Computed values

Ca$_2$PdAl (R3m) by r2SCAN+rVV10 → imaginary part of the interband dielectric function at 0.5 eV 68, imaginary part of the interband dielectric function at 0.75 eV 16, imaginary part of the interband dielectric function at 1 eV 11, imaginary part of the interband dielectric function at 1.25 eV 14, imaginary part of the interband dielectric function at 1.5 eV 8.2, imaginary part of the interband dielectric function at 2 eV 3.9
CsBiCuF6 (P1) by DFT-r2SCAN → E(VB) − E(VB−1) in the spin channel of the valence-band maximum 0.49 eV, separation of the valence-band edges of the two spin channels 0.51 eV